First-principles data

compound & space group & case & theory & remark & result & experimental value \\
\hline
Zn$_{2}$CaAs$_{2}$ & P$\bar{3}$m1, No. 164 & (11$\bar{2}$0) surface plane, 4.2 Å film & PBE+D3 & - & electron affinity 3.18 eV & - \\
hcp Cu & P63/mmc & (0001) surface, 6.2 Å film & optB88-vdW & - & work function 5.00 eV & Cu (phase not stated): work function = 4.48 eV (approximate, surface state affects value, photoelectric threshold) \\
rock-salt lanthanum monoarsenide & Fm$\bar{3}$m, No. 225 & - & PBE & - & lattice constant a 6.192 Å; density 5.981 g/cm³; mean distance to the nearest neighbour 3.096 Å; shortest distance between two atoms 3.096 Å & a = 6.14 Å (rock salt) \\
hafnium oxysulfide (HfOS) & P2$_{1}$3, No. 198 & - & MACE-MPA-0+D3(BJ) (machine-learned potential) & - & formation energy -2.79 eV/atom & - \\
Al$_{3}$PdNi$_{2}$Y$_{3}$ & P$\bar{6}$, No. 174 & - & MACE-MPA-0 (machine-learned potential) & - & bulk modulus 79 GPa & - \\
double perovskite strontium nickel molybdate & I4/m, No. 87 & nitrogen at the oxygen position (NO) (4-fold site), 16.7% N & PBEsol & - & net spin moment of the cell 1 μB; largest spin moment on one atom 0.757 μB & - \\
In2GaP3 & Imm2 & (010) surface, 18.2 Å film & WC & doubtful: it includes the strain energy of another functional's geometry & surface energy 0.76 J/m2 & - \\
AlPt$_{2}$Ti$_{2}$As & Pmn2$_{1}$, No. 31 & - & LDA & doubtful: the average over energy may be far from the value at the Fermi level itself, and can even change the other way & density of states within about 0.4 eV of the Fermi level 0.583 states/eV per atom & - \\